Calculated properties

tetragonal MoTe8Zr (space group P422, tetragonal) by PET-OMAD-S (machine-learned potential) => B0 35 GPa
orthorhombic AsNb2P (100) (space group Imm2, orthorhombic), 8.4 Å thick layer by DFT (LDA) => work function Φ 4.8 eV
monoclinic Ge2S3Sb2Se2 (space group Cm, monoclinic) by SevenNet-0 (machine-learned potential) => ω_max(Γ) of the simulation cell 237.6 cm⁻¹
tetragonal Ga2PSb (space group P-4m2, tetragonal) by PBEsol+D3 => VRH shear modulus G 39.06 GPa, E_Hill 98.42 GPa, energy relative to the composition-weighted average of GaSb and GaP in their F-43m forms 67.27 meV/atom, Hill-averaged Poisson ratio 0.260, vL (polycrystal) 4.887 km/s, aggregate shear-wave velocity VS 2.783 km/s
NiAs-type MgTe (space group P63/mmc), (10-10) surface, 11.0 Å film by AM05 => E_vac − E_CBM 4.2 eV
rhombohedral CuInSTe (space group R3m, rhombohedral) by DFT-PBEsol => second-order elastic constant C13 39.50 GPa, second-order elastic constant C33 90.48 GPa, second-order elastic constant C44 15.79 GPa, Hill-averaged Poisson ratio 0.389, vL (polycrystal) 3.741 km/s, aggregate shear-wave velocity VS 1.592 km/s
Ti2CN (space group R-3m), (11-20) surface, 6.0 Å film by DFT (LDA) => mean NN distance 1.985 Å, slab thickness between the outermost nuclei 4.503 Å, minimum atomic pair distance r_min 1.955 Å
Ga4AlP2As3 (space group R3m), (11-20) surface, 7.9 Å film by optB88-vdW => VBM depth below vacuum 5.3 eV
cubic MoRe2Ti (110) (space group Fm-3m, cubic), 11.0 Å thick layer by r2SCAN+SOC (remark: doubtful: it includes the strain energy of another functional's geometry) => E_surf 3.3 J m⁻²
rhombohedral AlGaO3 (space group R3m, rhombohedral), atomically thin sheet, N = 2 layers by LDA+SOC (remark: doubtful) => work function Φ 8.7 eV
trigonal CSi9Sn2 (space group P3, trigonal) by MACE-MPA-0 (machine-learned potential) => Debye temperature ΘD from the average sound velocity 363.7 K
monoclinic IrPdPt2Si4 (space group Pm, monoclinic) by DFT-PBE => cell parameter a 5.560 Å, lattice constant b 3.579 Å, c 6.044 Å
monoclinic AuCa6Mg (100) (space group C2/m, monoclinic), 11.8 Å thick layer by DFT-PBEsol => D(E) averaged from about 0.2 eV below to about 0.2 eV above EF 0.890 states/eV per atom
hexagonal AgCd (space group P-6m2, hexagonal) by DFT-PBE => calculated band gap Eg 0.0 eV [measured: AgCd (Pm-3m): band gap = 0 eV (metallic, no gap)]
rhombohedral As2K4Zn (11-20) (space group R-3m, rhombohedral), 8.5 Å thick layer by DFT-PBEsol => E_surf 0.3 J m⁻²
MgZnGe2O6 (space group Cm) by DFT-PBE (remark: doubtful) => directional harmonic mean hole mass ⟨1/mh*⟩⁻¹ 1.975 mₑ